crystal & symmetry & method & formation energy [eV per atom] \\
\hline
Ti2Nb7WSe16 & P-6m2 & r2SCAN+rVV10 & -1.09 \\
monoclinic Cu$_2$HgSn$_2$O$_4$ & Pm & r2SCAN+rVV10 & -1.22 \\
EuTiCr3As5 & P63mc & r2SCAN & -0.59 \\
cubic AcCoO$_3$ & Pm$\bar{3}$m & r2SCAN & -2.52 \\
Dy2PdGeO6 & Imma & r2SCAN & -2.59 \\
CoFe4In3O12 & P63/mmc & r2SCAN+U & -1.67 \\
tetragonal In$_3$Ti$_2$N$_5$ & I4/mmm & r2SCAN & -0.48 \\
tetragonal Bi$_2$FeO$_5$ & I4$_1$/a & r2SCAN+U+rVV10 & -1.37 \\
orthorhombic RuIr$_2$O$_7$ & C222$_1$ & r2SCAN+rVV10 & -0.93 \\
monoclinic Ni$_2$V$_2$O$_7$ & P2$_1$/c & r2SCAN+U & -1.99 \\
orthorhombic AgSbTeS & Pnma & vdW-DF3-opt2 & -0.11 \\
orthorhombic SiTeO$_5$ & Pnma & r2SCAN+rVV10 & -1.87 \\